Computed values

compound, space group, case, theory, median optical transition energy E_med [eV]
TiGeO4, I41/a, -, PBEsol0, 8.761
Be8CoIrAl2, P-4m2, 1 + 1 superlattice, LDA, 2.829
YSeS, "Pmmm, orthorhombic", superlattice with 1/1 periodicity, LDA, 4.554
RbCuC2, P42/mmc, -, MS-PBEl, 4.683
LaGaSe2, "Pmn2_1, orthorhombic", -, Hartree-Fock, 9.918
cesium cyanide (CsCN), "R3m, rhombohedral", -, PBEsol, 10.25
HfSnS4, C2/m, -, r²SCAN+D3(BJ), 5.444
gallium vanadate (GaVO4), "I-4, tetragonal", -, MS0, 6.709
Ga2SSe2, "I4_1md, tetragonal", -, HSE06+BSE, 5.468
Mg3ZnS4, P-43m, -, r2SCAN, 7.487
ZrSnS4, "C2/m, monoclinic", -, r²SCAN+rVV10, 4.998
Al2SeSCl2, "Pm, monoclinic", -, rev-vdW-DF2, 7.127
ZnCdC2N4, "P-3m1, trigonal", superlattice with 3/3 periodicity, BEEF-vdW, 6.570
CsLaCdS3, "Cmcm, orthorhombic", -, WC, 5.573
CuScS2, I-42d, -, HSE06, 6.120